First-principles data

ReFeP (space group Pnma), (010) surface, 3.7 Å film / hybrid DFT (HSE06) / calculated VBM–CBM gap: 0.00 eV
MoNbN (space group P4/nmm) / hybrid DFT (HSE06) / calculated VBM–CBM gap: 0.00 eV